{"compound": "gas-phase reaction GeCl2(OH2) → GeCl2 + H2O", "method": "a collision-limit estimate on PBE0-D3(BJ)", "remark": "not checked against measurements", "upper bound on log10(k∞/s⁻¹) at 200 °C": 10.8, "upper bound on log10(k∞/s⁻¹) at 300 °C": 11.8, "upper bound on log10(k∞/s⁻¹) at 400 °C": 12.5}
{"compound": "β-Si3N4", "system": "Ge dopant on a N site, minimum-energy configuration at every charge state", "method": "DD-r2SCAN", "remark": "not checked against measurements", "lowest eigenvalue of the elastic dipole tensor in charge state -1, with the Fermi level at the VBM (positive for lattice expansion) [eV]": 3.9, "middle of the three eigenvalues of the elastic dipole P, charge state q = -1, Fermi level pinned at the VBM, P > 0 for expansion [eV]": 25.5, "P_1 in the -1 charge state for E_F = E_v (elastic dipole principal values ordered P_1 ≥ P_2 ≥ P_3, positive for dilatation of the crystal) [eV]": 34.2}
{"compound": "first intermediate in the aqueous cleavage of the Si-Si bond of SiH(GeH3)2-SiH3 (a cluster model of SiGe) by HF2⁻", "system": "3 further explicit waters, etchant at 1 mol/L, associative path; at this point: adduct", "method": "B3LYP-D4/C-PCM", "length of the Si–Si bond to the leaving group [Å]": 2.339, "silicon–fluorine distance in the new bond [Å]": 1.971, "∠(new bond, bond to LG) [deg]": 91}
{"compound": "pair of neutral Cu and Rh atoms in vacuum", "system": "lowest state found, referenced to the free atoms", "method": "scalar-relativistic MP2", "remark": "not checked against measurements", "interatomic potential at 0.3 Å [eV]": 8270.8, "interatomic potential at 0.35 Å [eV]": 5556.3, "interatomic potential at 0.4 Å [eV]": 3848.0, "interatomic potential at 0.45 Å [eV]": 2758.5, "interatomic potential at 0.6 Å [eV]": 1054.1, "interatomic potential at 0.7 Å [eV]": 577.1}
{"compound": "hydroxylated monoclinic HfO2(-111), with 2.3 terminal OH and 2.3 bridging OH per nm²", "system": "band of the symmetric W-F stretch of F bonded to W (mixed with the bend of OH bonded to two Hf; one mode per cell) at the reacting site after the step O-H* + WF6 → O-WF5* + HF, 1.3 nm² cell", "method": "GGA-PBEsol", "remark": "not checked against measurements; the product may have lower forms", "out-of-plane IR intensity per cell [km/mol]": 55}
{"compound": "the gas-phase dissociative ionization e⁻ + Ge(iPr)Cl3 → Ge(iPr)Cl2 + Cl⁺ + 2 e⁻", "method": "B2GP-PLYP-D3(BJ)//ωB97X-D3(BJ)", "remark": "not checked against measurements", "thermodynamic threshold (T = 0 K) [eV]": 16.89}
{"compound": "non-crystalline Al2O3 confined between the (001) faces of two TiN electrodes", "system": "mean line of the regular Ti atoms inside the electrode in a stack", "method": "LAK ΔSCF on r2SCAN geometries", "remark": "one small model of the interface; the stack has a lower, rebuilt form", "Ti 2p3/2 XPS peak position in binding energy (E_F = 0, calibrated to one measured peak) [eV]": 455.05}
{"compound": "amorphous Ta50Si20N30 with one added Ta atom", "system": "starting positions at the largest voids, after relaxation, mean over sites", "method": "r²SCAN", "remark": "a learned potential made the glass", "Bader charge of Ta at rest [e]": 1.26, "Bader atomic volume of Ta in the relaxed resting position [Å3]": 13.8, "magnetic moment on Ta at its relaxed site [μ_B]": 0.0, "equilibrium distance between Ta and the closest atom [Å]": 2.10}
{"compound": "removal of one iodine atom from an isolated AlF2I molecule to leave AlF2", "method": "r2SCAN-D4//ωB97X-D3(BJ)", "remark": "not checked against measurements", "bond cleavage energy at 0 K [eV]": 3.41}
{"compound": "sapphire (Al2O3)", "system": "Cu dopant on an Al site, minimum-energy configuration at every charge state", "method": "HSE", "remark": "the supercell may bias an open shell's anisotropy; not checked against measurements", "lowest eigenvalue of the elastic dipole tensor in charge state -1, with the Fermi level at the VBM (positive for lattice expansion) [eV]": 1.9, "middle of the three eigenvalues of the elastic dipole P, charge state q = -1, Fermi level pinned at the VBM, P > 0 for expansion [eV]": 10.3, "P_1 in the -1 charge state for E_F = E_v (elastic dipole principal values ordered P_1 ≥ P_2 ≥ P_3, positive for dilatation of the crystal) [eV]": 13.7}
{"compound": "Ti-doped tetragonal Hf0.5Zr0.5O2 (P42/nmc) with 6.25% of the cation sites substituted", "system": "in-plane cell vectors of the polar phase's (001) plane scaled by -2% biaxial strain, own orientation of lowest energy, one special quasi-random Hf15Zr15Ti2O64 cell", "method": "DFT-LDA", "remark": "the same calculation in r2SCAN+rVV10 missed its lab check", "film energy relative to the polar orthorhombic phase (Pca2_1) film [meV per formula unit]": 28.0}
{"compound": "InGaZnO4", "space_group": "P2/m", "system": "Si dopant on a Ga site neighboring interstitial F, Ga and Zn ordered in rows, charge +1, spin 1/2, about C1 symmetry, nucleus: O with 1 Ga at 1.82 Å and 1 Zn at 2.00 Å, with the most spin", "method": "r2SCAN on HSE06 geometries", "remark": "a lower, rearranged state exists; in a test radical the isotropic part was over 25% off the all-electron value", "¹⁷O Fermi contact term [MHz]": -78.1, "¹⁷O dipolar hyperfine coupling T (A∥ = a_iso + 2T) [MHz]": -92.5}
{"compound": "cubic BAs", "system": "Sn dopant on an As site, Δμ_i = 0 for all elements, relative to the elemental phases", "method": "HSE", "remark": "not checked against measurements", "energy of defect formation with the Fermi level at the gap centre [eV]": 2.03, "stable charge state q at midgap E_F [e]": -1, "defect formation energy of the 0 charge state for E_F at the valence band edge [eV]": 2.62, "defect formation energy of the -1 charge state for E_F at the valence band edge [eV]": 2.95}
{"compound": "Al2O3 on SiO2 (both amorphous)", "system": "O atom (bonded to 3 Al at 1.75 to 2.14 Å; 3.6 Å from the defect's centre; 1.2 Å into the amorphous Al2O3 from the interface) at interstitial H (charge -1; 0.5 Å into the amorphous Al2O3 from the interface) in a stack", "method": "HSE06 ΔSCF", "remark": "atoms' shifts narrowly missed their lab check; one small model of the interface; includes a wider rearrangement of the stack", "ΔBE(O 1s) vs. the interior mean of defect-free amorphous Al2O3 [eV]": -0.70}
{"compound": "δ-phase ZnCl2(100)", "system": "reaction Zn(CH3)* + Cl* + CH4(g) → Zn(CH3)2* + HCl(g) at a top Zn atom (originally bonded to 4 Cl), 1.82 nm² supercell", "method": "HSE06-D3(BJ)//r2SCAN+rVV10", "remark": "not checked against measurements; a state may be metastable", "reaction energy ΔE for taking up the ligand [eV]": 2.21}
{"compound": "gas-phase reaction [In(NH2)3]2 → 2 In(NH2)3", "method": "r2SCAN-D4//PBE0-D3(BJ)", "remark": "not checked against measurements", "reaction enthalpy for dissociation at 298 K [kJ mol⁻¹]": 192.8}
{"compound": "monoclinic HfO2(001) between TiN(111) electrodes", "system": "Hf atom (bonded to 4 O at 2.02 to 2.34 Å and 1 Ti at 2.87 Å; 2.6 Å into the monoclinic HfO2(001) from the electrode's outer plane) in a stack", "method": "LAK ΔSCF on r2SCAN geometries", "remark": "atoms' shifts narrowly missed their lab check; one small model of the interface; the oxide's binding energies are probably too high", "Hf 4f binding energy relative to gas-phase HfF4 (solid referenced to the Fermi level, gas to the vacuum level) [eV]": -9.61}
{"compound": "zinc-blende ZnS(110) slab bearing two intact H2S, one SH and one H for every three surface Zn atoms", "system": "band of the S-H stretch of SH2 bonded to Zn (mixed with the S-H stretch of SH bonded to Zn; the highest in wavenumber of 6 such; one mode per cell), 1.2 nm² surface cell", "method": "rev-vdW-DF2", "harmonic frequency [1/cm]": 2540}
{"compound": "reaction MoCp2(NH)* → MoCp(NH)* + (Cp)* on Mo/N-terminated β-Mo2N(001)", "method": "harmonic transition-state theory on rev-vdW-DF2", "remark": "this method missed its lab check on barriers; the program warned about an electronic state; the barrier may be far too high, as the path may not begin at the reactant's lowest pose", "log10 of the forward rate constant in s⁻¹ at 200 °C": 7.3, "log10 of the forward rate constant in s⁻¹ at 300 °C": 8.5, "log10 of the forward rate constant in s⁻¹ at 400 °C": 9.4}
{"compound": "wurtzite AlN with Ca on 25% of the cation sites and Zr on 25% of the cation sites", "system": "stress-free, one quasi-random Al24Ca12Zr12N48 cell, single domain", "method": "r²SCAN", "remark": "not checked against measurements", "33 component of the piezoelectric stress tensor e [C/m²]": 2.66, "31 component of the piezoelectric stress tensor e [C/m²]": -0.54, "15 component of the piezoelectric stress tensor e [C/m²]": -0.28, "piezoelectric modulus e31,f of a laterally clamped film [C/m²]": -2.42}
{"compound": "reaction Rh(CH3C(O)CHC(CH2)O)(cod)* → Rh(cod)* + CH3C(O)CHC(CH2)O* on Rh(211)", "system": "cod: 1,5-cyclooctadiene", "method": "harmonic transition-state theory on r2SCAN+rVV10//rev-vdW-DF2", "remark": "the same calculation in rev-vdW-DF2 missed its lab check on barriers; the slab's lower magnetic state isn't used", "log10 of the forward rate constant in s⁻¹ at 200 °C": 4.2, "log10 of the forward rate constant in s⁻¹ at 300 °C": 5.7, "log10 of the forward rate constant in s⁻¹ at 400 °C": 6.8, "log10 of the backward rate constant in site⁻¹ s⁻¹ at 300 °C and unit coverages": 1.6}
{"compound": "polar o-Hf0.5Zr0.5O2 with 9.38% of the cations replaced by Ge", "system": "zero external stress, single Zr15Hf14Ge3O64 SQS cell, concerted ferroelectric switching via tetragonal geometry", "method": "r²SCAN", "remark": "the same calculation in r2SCAN+rVV10 missed its lab check; real films switch at far lower fields", "intrinsic E_c from the steepest slope of the path (forward) [MV/cm]": 9.6, "intrinsic coercive field for backward switching, from the steepest slope of the energy path [MV/cm]": 6.7}
{"compound": "a-InGaZnO (In:Ga:Zn = 3:1:1)", "system": "Ga atom (bonded to 4 O; 3.11 Å from the defect) at an O vacancy (charge +2; the missing O was bonded to 2 In and 2 Zn; nearest metals Zn at 2.2 Å, Zn at 2.7 Å, In at 2.9 Å, Ga at 3.1 Å and Ga at 3.1 Å)", "method": "HSE06 on r2SCAN geometries", "remark": "such values missed their lab check; a learned potential made the glass; the sign means little, as η is near 1", "⁷¹Ga quadrupole coupling C_Q (eQV_zz/h) [MHz]": 16.3}
{"compound": "wurtzite CdSe", "space_group": "P63mc", "system": "P dopant on a Se site, at the chemical-potential limit giving the lowest formation energy, Δμ(P) = -0.24 eV, Δμ(Se) = -1.41 eV (elemental references)", "method": "r2SCAN+rVV10 with HSE06 band edges", "remark": "an unsure finite-size correction; not checked against measurements", "defect formation energy of the +5 charge state for E_F at the valence band edge [eV]": 1.82}